Simulation summary

An isolated [110] nanowire with a diameter of 0.86 nm, made of Nb3Al (space group Pm-3n) (24 atoms per unit cell, composition Al6Nb18) was studied in RPBE on rescaled r2SCAN geometries (remark: functionals differ widely on its moments), where its largest local magnetic moment on any atom equals 0.30 μ_B, its minimum local magnetic moment (negative if antiparallel to the largest) equals -0.02 μ_B and its net magnetic moment per 24-atom cell (sum of atomic moments) equals 0.87 μ_B.